Calculated properties

GaCu₃Ca₂ (P6₃/mmc, no. 194), (101̄0) facet, 9.2 Å thick; r²SCAN+D3(BJ); near-Fermi-level density of states (DOS, window half-width ≈ 0.2 eV) 0.469 states/eV per atom
GaInSe₃ (P2₁/m, no. 11); rVV10; unit cell dimension a 6.960 angstrom; cell parameter along the b axis 3.971 angstrom; cell length c 10.63 angstrom; density ρ 4.952 g/cc; average nearest-neighbour interatomic distance 2.524 angstrom; lattice parameter β (conventional cell) 105.8 degrees
HgAg₂SiSeTe₃ (Cm, no. 8); r²SCAN; formation energy -0.2 eV/atom
TaSn3SSe7 (Pm), Bi substituting for Se (site 7 of 7), 14.3% Bi; r²SCAN+D3(BJ) (remark: doubtful: the average over energy may be far from the value at the Fermi level itself, and can even change the other way); near-Fermi-level density of states (DOS, window half-width ≈ 0.4 eV) 0.223 states/eV per atom